First-principles data

Hf2Pt2S7Se (Cm), on the lattice of Hf2Sn2S7Se by GLLB-SC => directional harmonic mean hole mass ⟨1/mh*⟩⁻¹ 0.921 m0
Ba2LuNbO6 (P4/mmm, tetragonal), at 6 GPa by DFT-PBE (remark: doubtful: the gap is so narrow that the bands may be inverted) => directional harmonic mean hole mass ⟨1/mh*⟩⁻¹ 0.682 m0
antifluorite Na2O by r2SCAN+D3(BJ) (remark: doubtful) => directional harmonic mean hole mass ⟨1/mh*⟩⁻¹ 5.284 m0
NaY3S3TeSe (P-6, hexagonal) by DFT-PBEsol => directional harmonic mean hole mass ⟨1/mh*⟩⁻¹ 0.746 m0
K2GeF6 (P-3m1, trigonal) by DFT-PBEsol (remark: doubtful) => directional harmonic mean hole mass ⟨1/mh*⟩⁻¹ 6.397 m0
CsInMoS4 (F-43m, cubic) by DFT-r2SCAN => directional harmonic mean hole mass ⟨1/mh*⟩⁻¹ 0.709 m0
MgZnW2O8 (P2), +2% biaxial strain in the (001) plane by DFT-PBEsol => directional harmonic mean hole mass ⟨1/mh*⟩⁻¹ 2.401 m0
Al2AsSb (P-4m2, tetragonal) by revPBE => directional harmonic mean hole mass ⟨1/mh*⟩⁻¹ 0.177 m0
zinc-blende AlAs (F-43m), -2.4% uniaxial strain along [001] by DFT-PBE => directional harmonic mean hole mass ⟨1/mh*⟩⁻¹ 0.240 m0, total energy per atom referenced to zero strain 3.017 meV atom⁻¹, uniaxial normal stress (compression negative) -1.645 GPa
Pb2ZrSnO6 (Amm2, orthorhombic), -3% biaxial strain in the (100) plane by DFT-PBEsol (remark: doubtful) => directional harmonic mean hole mass ⟨1/mh*⟩⁻¹ 1.597 m0
Ga5AlP6 (P3m1), -1% uniaxial strain along [1-100] by GLLB-SC => directional harmonic mean hole mass ⟨1/mh*⟩⁻¹ 0.310 m0
YAlO3 (Cc, monoclinic) by BLYP (remark: doubtful) => directional harmonic mean hole mass ⟨1/mh*⟩⁻¹ 2.748 m0
SnGeO2 (Cm, monoclinic) by rev-vdW-DF2 => directional harmonic mean hole mass ⟨1/mh*⟩⁻¹ 1.089 m0
MgZn3O4 (P3m1, trigonal), +1.2% biaxial strain in the (0001) plane by DFT-PBEsol => directional harmonic mean hole mass ⟨1/mh*⟩⁻¹ 0.791 m0, total energy per atom referenced to zero strain 2.107 meV atom⁻¹, direction-averaged in-plane stress σip (positive for tension) 2.464 GPa
LiCl (P63/mmc, hexagonal) by RPBE+D3 (remark: doubtful) => directional harmonic mean hole mass ⟨1/mh*⟩⁻¹ 1.899 m0
CdSeO4 (Cmcm, orthorhombic) by PBE+D3 => directional harmonic mean hole mass ⟨1/mh*⟩⁻¹ 1.701 m0
Ag2SiO3 (Cmcm, orthorhombic) by DFT-PBEsol => directional harmonic mean hole mass ⟨1/mh*⟩⁻¹ 1.135 m0
PtO2, sheet by DFT (LDA) => directional harmonic mean hole mass ⟨1/mh*⟩⁻¹ 3.468 m0, mean in-plane stiffness (2D Young's modulus) 145.6 N/m
NaBa2LaTi4O12 (P4/mmm, tetragonal) by DFT-r2SCAN (remark: doubtful) => directional harmonic mean hole mass ⟨1/mh*⟩⁻¹ 2.144 m0
trigonal Se (P3121), +1% biaxial strain in the (0001) plane by r2SCAN+D3(BJ) => directional harmonic mean hole mass ⟨1/mh*⟩⁻¹ 0.408 m0, total energy per atom referenced to zero strain 0.320 meV atom⁻¹, direction-averaged in-plane stress σip (positive for tension) 0.189 GPa; vs experiment: unstrained Se (trigonal, P3121): hole mass 1.4 m_e (density-of-states)
Ga3ScO6 (R32, rhombohedral) by DFT-PBE (remark: doubtful) => directional harmonic mean hole mass ⟨1/mh*⟩⁻¹ 1.933 m0
Cs2CdPbBr6 (Fm-3m, cubic), -1% biaxial strain in the (001) plane by DFT-PBE => directional harmonic mean hole mass ⟨1/mh*⟩⁻¹ 0.500 m0
AlBN2 (Cm, monoclinic), +0.5% biaxial strain in the (001) plane by DFT-PBE (remark: doubtful) => directional harmonic mean hole mass ⟨1/mh*⟩⁻¹ 0.966 m0
MgGeC2N4 (C2/m, monoclinic), on the lattice of MgSnC2N4 by DFT-PBE => directional harmonic mean hole mass ⟨1/mh*⟩⁻¹ 0.435 m0
cubic CaTiO3 (Pm-3m, cubic) by DFT-PBEsol => directional harmonic mean hole mass ⟨1/mh*⟩⁻¹ 1.134 m0
Ge3SiO8 (R-3, rhombohedral) by DFT-PBEsol (remark: doubtful) => directional harmonic mean hole mass ⟨1/mh*⟩⁻¹ 0.873 m0
Lu2CdS4 (Fd-3m, cubic) by PBEsol+D3(BJ) => directional harmonic mean hole mass ⟨1/mh*⟩⁻¹ 0.405 m0, shear modulus (VRH average) 20.62 GPa, modulus of elasticity (Hill average) 56.81 GPa, elastic stiffness c11 91.37 GPa, elastic stiffness c12 70.51 GPa
CuPt-ordered Ga2PAs by DFT-PBE => directional harmonic mean hole mass ⟨1/mh*⟩⁻¹ 0.146 m0
Bi3Te2Se (P3m1, trigonal), -1.6% biaxial strain in the (0001) plane by PBE+D3(BJ) (remark: doubtful: the gap is so narrow that the bands may be inverted) => directional harmonic mean hole mass ⟨1/mh*⟩⁻¹ 0.134 m0
Al2B3N4P (Imm2) by DFT-PBEsol (remark: doubtful) => directional harmonic mean hole mass ⟨1/mh*⟩⁻¹ 0.393 m0
bronze-phase TiO2, +1.5% biaxial strain in the (001) plane by GFN1-xTB (tight binding) (remark: doubtful) => directional harmonic mean hole mass ⟨1/mh*⟩⁻¹ 3.311 m0; vs experiment: unstrained TiO2 (anatase, I41/amd): hole mass 0.8 m_e
Pb3Ti2SnO9 (Pm), +2.25% biaxial strain in the (001) plane, other dimensions held by LDA+U => directional harmonic mean hole mass ⟨1/mh*⟩⁻¹ 0.669 m0